ScF3(100) at its fivefold site, ligand transfer F* + TiCl4 → Cl* + TiFCl3, which hands Cl to a top Sc atom (originally bonded to 5 F; already with 2 Cl in place of as many F), 1.62 nm² cell; rev-vdW-DF2//r2SCAN+rVV10 (remark: not checked against measurements; other bonds change too); net reaction energy including product desorption, relative to the separated reactants: -0.20 eV; energy change from the separated reactants to the products as adsorbed, desorption not included: -0.60 eV; product desorption energy: 0.40 eV
Ga on As's site near the interface of pseudomorphic In0.5Ga0.5As on InP(001), 3.8 Å into the In0.5Ga0.5As from interface 1, at a site bonded to 2 Ga + 2 In; HSE06 (remark: one site in one model; one charge is only metastable; this method missed its lab check); defect transition level (+2/+1) above EV of In0.5Ga0.5As: -0.28 eV; EC − Et (+2/+1, In0.5Ga0.5As): 0.79 eV; defect transition level (+2/+1) above EV of InP: 0.19 eV; EC − Et (+2/+1, InP): 1.14 eV; defect transition level (+1/0) above EV of In0.5Ga0.5As: -0.04 eV; EC − Et (+1/0, In0.5Ga0.5As): 0.56 eV
amorphous Al2O3 on an amorphous InGaZnO4 substrate, O atom (bonded to 1 Al at 1.77 Å and 2 In at 2.02 to 2.15 Å; 3.1 Å from the defect's centre; 2.0 Å into the amorphous InGaZnO4 from the interface) at an O vacancy with added S (charge 0; 1.6 Å into the amorphous InGaZnO4 from the interface) in a stack; HSE06 ΔSCF (remark: atoms' shifts narrowly missed their lab check; one small model of the interface); ΔEB(O 1s) relative to the same atom in the defect-free system: 0.31 eV
gaseous MoCp2(OMe), name: bis(cyclopentadienyl)(methoxo)molybdenum; G0W0@ωB97X-D3(BJ)//ωB97X-D3(BJ) (remark: not checked against measurements); ionization energy of occupied level 7, counted from the highest, degenerate levels grouped: 9.4 eV; ionization energy of occupied level 8, counted from the highest, degenerate levels grouped: 9.6 eV; ionization energy of occupied level 9, counted from the highest, degenerate levels grouped: 9.8 eV; ionization energy of occupied level 10, counted from the highest, degenerate levels grouped: 9.8 eV; ionization energy of occupied level 11, counted from the highest, degenerate levels grouped: 10.1 eV; ionization energy of occupied level 12, counted from the highest, degenerate levels grouped: 10.3 eV
Na atom inserted into amorphous Zr41Si11N48, largest-void insertion with ionic relaxation, mean of the per-site values; r²SCAN (remark: a learned potential made the glass); Bader partial charge of sodium at rest, not at the saddle point: 0.81 e; Bader volume of Na at its equilibrium site: 8.1 Å3; atomic magnetic moment of Na at a local energy minimum: 0 μB; dNN of Na at its relaxed site: 2.43 Å
gaseous V(CH3CH(CH3)O)Cl3; ωB97X-D3(BJ); dipole moment: 3.82 D
wurtzite CdSe, space group P6₃mc (No. 186), doped with I at 1.39% of the Se sites (2.4×10^20 cm^-3), neutral dopants in a periodic supercell, lattice constants fixed at the undoped r2SCAN+rVV10 values, without SOC; r²SCAN (remark: not checked against measurements); no. of mobile electrons per dopant atom: 1
Zr substituting for Al near the a-ZrO2/a-Al2O3 interface, distance to interface 1 = 1.0 Å, in a-Al2O3, O coordination number 5; HISS (remark: one site in one model; a metastable level in HSE06; not converged with the cell's size; the same calculation in HSE06 missed its lab check); ε(0/-1) − E_VBM, a-ZrO2: 5.11 eV